Simulation summary

Q: What does rev-vdW-DF2 give for the reaction Ru(Me-amd)2(CO)2* → Ru(Me-amd)(CO)2* + Me-amd* on Ru(10-15) (Me-amd: N,N'-dimethylacetamidinate)?
A: The d(Ru–N) at the transition state for the bond being cleaved is 2.56 Å, the imaginary frequency of the transition state (magnitude, rigid slab) is 31 cm^-1, the net QTAIM charge on the adsorbate in the transition state is -1.00 e and the ΔE_ZPE‡ for the forward reaction is -0.01 eV.

Q: What does rev-vdW-DF2 give for the reaction Ru(Me-amd)2(CO)* → Ru(Me-amd)(CO)* + Me-amd* on Al-terminated RuAl(100) (Me-amd: N,N'-dimethylacetamidinate) (remark: the barrier may be too low, as DFT didn't follow the whole path)?
A: The d(Ru–N) at the transition state for the bond being cleaved is 2.96 Å, the imaginary frequency of the transition state (magnitude, rigid slab) is 31 cm^-1, the net QTAIM charge on the adsorbate in the transition state is -2.97 e and the ΔE_ZPE‡ for the forward reaction is -0.04 eV.